Simulation summary

TaNTe (R-3m) by optPBE-vdW => heat of formation -0.79 eV/atom
ScZr3O (Pm-3m) by DFT-PBEsol => heat of formation -1.16 eV/atom
TiTaMoAl (F-43m) by DFT-HSE06 => heat of formation -0.31 eV/atom
Sb2GeTe4 (C2/m) by DFT-PBEsol => heat of formation -0.06 eV/atom; vs measured: Sb2GeTe4 (layered tetradymite-like, R-3m): formation enthalpy -79.14 kJ/mol (298 K, silver-saturated, extrapolated from 455-505 K, EMF of galvanic cells)
SrLaAg2Ge2 (P-3m1) by DFT-r2SCAN => heat of formation -0.61 eV/atom
IrCu2Al4 (Cmmm) by rSCAN (remark: doubtful: it includes the strain energy of another functional's geometry) => heat of formation -0.53 eV/atom
SrMg2Au (Cmcm) by MACE-MPA-0 (machine-learned potential) => heat of formation -0.48 eV/atom
Al3GaPAsSb2 (Amm2) by DFT-HSE06 => heat of formation -0.39 eV/atom
CoNiHg2 (P4/mmm) by r2SCAN+rVV10 (remark: not the ground state) => heat of formation 0.30 eV/atom
Sr2BiSbO6 (R-3) by SevenNet-0 (machine-learned potential) => heat of formation -2.09 eV/atom
BaCo2C2 (I4/mmm) by MS1 => heat of formation 0.10 eV/atom
NbSe (P-6m2) by RPA@r2SCAN => heat of formation -0.71 eV/atom
BaCaAu2Ag2 (P-3m1) by DFT-PBEsol => heat of formation -0.50 eV/atom
Mg5CdS2Se2Te2 (P1) by DFT-HSE06 => heat of formation -1.21 eV/atom
Sn3GeO8 (R-3) by DFT-PBEsol => heat of formation -1.63 eV/atom
Hf3Ru6In2Ga (Immm) by DFT-r2SCAN => heat of formation -0.53 eV/atom